First-principles data

formula; space group; case; functional; enthalpy of formation [eV/atom]
Ru2YO5; Pnma, no. 62; NM calculation; r2SCAN+rVV10; -2.02
Mg5SiP2; C2/c, no. 15; -; r2SCAN+rVV10; -0.55
CrTiF8; P-1; -; r2SCAN+U+rVV10; -3.08
Mn23Ta6; Fm-3m, no. 225; -; r2SCAN meta-GGA; 0.04
Mg3(BO3)(CO3)(OH); C2, no. 5; -; HSE06 hybrid DFT; -2.27
Sc2FeMnO6; P31m, no. 157; -; r2SCAN+U; -2.90
CuSiO3 (copper metasilicate); Amm2, no. 38; -; r2SCAN+U+rVV10; -2.11
ZrSr3O5; Pnma, no. 62; -; r2SCAN meta-GGA; -3.27
W5AuBi; Pm; -; r2SCAN meta-GGA; 0.05
FeTi15C16; Im-3m, no. 229; -; r2SCAN meta-GGA; -0.86
RuZr2O6; P2_1/c, no. 14; -; r2SCAN meta-GGA; -2.75
IrOsTa2; P4/mmm, no. 123; -; DFT (PBEsol); -0.38